PBEsol predicts that tetragonal LaAg₂VO₅ (I4/mcm) has a magnetic moment of 0.00 μ_B/atom.
HSE06+D3 gives CuBe2GaTe4 (I-4) a mean atomic volume of 23.6 A^3/atom.
G0W0@r2SCAN predicts that monoclinic Pb₃Zr₂TiO₁₂ (P2/c) has a computed fundamental band gap from G₀W₀ of 1.85 eV.
r2SCAN+D4 gives hexagonal BiSbSe₂S (P6̄m2) a mean atomic volume of 29.6 A^3/atom.
r2SCAN+rVV10 gives trigonal MgCd₂P₂ (P3̄m1) a density of 5.08 g/cm3, an E_hull (compound itself excluded from the hull) of 42 meV/atom and a cohesive energy Ec of 2.62 eV/atom.
PBEsol predicts that TmLu3Al8 (R3m) has a mean atomic volume of 18.9 A^3/atom.
r2SCAN+U predicts that Y2W2O7 (I41/a) has a mean atomic volume of 12.5 A^3/atom.
r2SCAN predicts that tetragonal BaC₂ (P4₂/mnm) has a density of 3.61 g/cm3, an E_hull (compound itself excluded from the hull) of 106 meV/atom and a cohesive energy Ec of 5.79 eV/atom. Experimentally, BaC2 (tetragonal, I4/mmm) has a density of 3.895 g/cm³ (X-ray).